Simulation summary

## Ni2AlP in P21/c, (010) surface, 5.4 Å film
MACE-MPA-0 (machine-learned potential) results
γ_surf: 1.43 J/m²

## rhombohedral intermetallic LiZrCu3Au in #160
DFT (PBEsol) results
calculated energy gap: 0.00 eV

## tetragonal intermetallic SrHfIr2Al in #119, (100) surface, thickness t = 8.5 Å
HLE17 results
calculated energy gap: 0.00 eV

## orthorhombic Hg2CdSe2Te in #36, (110) surface, thickness t = 19.8 Å
MACE-MPA-0 (machine-learned potential) results
γ_surf: 0.11 J/m²

## monoclinic ScLu2Mg3N3O3 in #12
HSE06 hybrid DFT results
cell volume per atom: 11.5 A^3/atom

## hexagonal intermetallic Pd3In in #194, (0001) surface, thickness t = 20.4 Å
HISS results
E_vac − E_F: 4.84 eV

## tetragonal intermetallic Fe3Ni4Ga in #139, neutral Ni antisite on the Ga site (Ni_Ga), 32 atoms per supercell
DFT (PBEsol) results
average DOS within approximately ±0.4 eV of the Fermi level: 0.846 states/eV per atom
electron spin polarization in an energy window around E_F: -45.99 %
total spin magnetic moment of the cell: 38.92 μ_B
largest on-site spin moment: 2.561 μ_B

## cubic Al4Te3S in #221
DFT (PBEsol) results
calculated energy gap: 0.00 eV